With r2SCAN+D3(BJ)-ATM, we obtain for the magnesium zirconate(0001) surface in R-3, rhombohedral (9.4 Å slab) an E_vac − E_VBM of 5.82 eV.
With r2SCAN, we obtain for a neutral Co monovacancy (VCo) in Sr2CoAuN in P4/mmm, tetragonal (supercell of 30 atoms) (remark: doubtful) an average outward relaxation of the first-neighbor shell around the defect of 0.157 Å and a maximum change in position of a host atom of 0.157 Å.
Calculations on a P-on-S substitution (PS) (site 2 of 4) in Mo3SnS4Se4 in P3m1, trigonal (1 in every 12 substituted) with GFN1-xTB (tight binding) yield a DOS within ~0.4 eV of E_F of 0.359 states/eV per atom.
Calculations on the FeSbSe(100) surface in P2_1/c, monoclinic (11.3 Å slab) with PBEsol yield a γ_surf of 1.15 J m-2.
Calculations on the WVO4(010) surface in Pbcn, orthorhombic (11.0 Å slab) with PBEsol (remark: not the ground state) yield a computed band-gap energy of 0.00 eV.
With PET-MAD-S 1.6 (machine-learned potential), we obtain for RbWCl6 in R-3m a single-crystal elastic constant C44 of 6.69 GPa, a ν_VRH of 0.307, a polycrystalline longitudinal elastic wave velocity v_l of 2.454 km/s, a polycrystalline shear wave velocity of 1.296 km/s and a Θ_D (elastic) of 142.1 K.
Calculations on a Br-on-I substitution (BrI) in a sheet of AcPtI (25% Br substitution) with rMGGAC (remark: doubtful) yield an E_vac − E_VBM of 4.73 eV.
Calculations on Cd3Zn3Se5Te in Cm, monoclinic with r2SCAN yield an average volume per atom of 26.7 A^3/atom.